First-principles data

We ran PBE on TiNbO4 [Pca21] (remark: doubtful) and found that its density of states within about 0.4 eV of the Fermi level is 0.524 states/eV per atom and its spin polarisation near the Fermi level is 42.80 %.
When Bi2O2Te [I4/mmm] is calculated with PET-MAD-S 1.6 (machine-learned potential), the volume is 20.3 Å³/atom.
When AgBiO2 [C2/c] is calculated with revPBE, the hole mass (harmonic mean over directions) is 0.613 m_e.
We ran PET-OMAD-S (machine-learned potential) on hexagonal TaNb₄C₅ [P-6m2] and found that its elastic constant C44 is 72.60 GPa.
When rhombohedral LiPtF₆ [R-3] (uniaxial strain ∥ [0001]: +1%) is calculated with AM05, the computed band gap is 0.00 eV.
We ran PBEsol on orthorhombic Na₆CSe [Pmmm] (in the Na₆CS lattice) and found that its mean distance to the nearest neighbour is 2.543 Å and its mean distance from the Se site to its 8 nearest neighbours is 2.846 Å.
We ran LDA on orthorhombic TaWMo₂P₄ [Pmm2] and found that its computed band gap is 0.00 eV.
We ran PBE on rhombohedral TaNbB₂ [R-3m] and found that its density is 10.05 g/cm³, its mean distance to the nearest neighbour is 2.302 Å, its lattice constant a is 3.256 Å, its lattice constant c is 15.94 Å and its mean distance from the B site to its 6 nearest neighbours is 2.302 Å.